Computed values

## Ge3MgO9Th (R-3), neutral oxygen vacancy defect (Vac_O), at the O-rich extreme
r2SCAN results
E_f: 5.23 eV

## CaHfTe6Y2 (C2/m)
HSE06 results
theoretical band-gap energy: 1.37 eV

## CSi (P3m1)
r2SCAN results
enthalpy of formation: -0.17 eV/atom
lab value: CSi (phase not stated): formation enthalpy = -65.29 kJ/mol (298.15 K)

## CdGe11Se12 (Pmc2_1)
r2SCAN+rVV10 results
theoretical band-gap energy: 0.30 eV

## Li3Ba3CuZnGe2SiS12 (P1), P on S's site
the study of a defect (r2SCAN, against HSE06's band edges, with one trapped carrier's self-interaction removed) results
defect formation energy (DFE) with E_F at the center of the band gap, under defect-favoring growth conditions: 1.49 eV
photon energy at the acceptor emission maximum: 1.72 eV

## NScV (P4/nmm)
r2SCAN results
average volume per atom: 12.5 Å^3/atom

## ordered HfTe0.5Se1.5 (P-3m1)
r2SCAN+rVV10 results
theoretical band-gap energy: 0.22 eV

## O10TiV2W (P2_1)
r2SCAN+U results
average volume per atom: 15.4 Å^3/atom

## FeMoO4 (P-43m)
HSE06 results
theoretical band-gap energy: 2.59 eV

## Nb12O44Sn7 (P-1)
HSE06 results
theoretical minimum direct band gap: 4.24 eV

## GeTe2 (P6_3mc)
r2SCAN+D4 results
bulk modulus B: 24 GPa

## β-AlNaO2
HSE06 results
average volume per atom: 12.3 Å^3/atom